| Crystal | Case | Method | Born effective charge Z* of Ca (average) [e] | Born effective charge Z* of Zr (average) [e] | Born effective charge Z* of O (average) [e] |
|---|---|---|---|---|---|
| Ca-doped monoclinic ZrO2 (P21/c) with Ca on 6.25% of cation sites and charge-compensating vacancies on 3.12% of O sites | clamped to the polar phase's (001) plane at +2% biaxial strain, in its own lowest orientation, one quasi-random Zr30Ca2O62 cell | r2SCAN+rVV10 | 2.48 | 5.24 | -2.62 |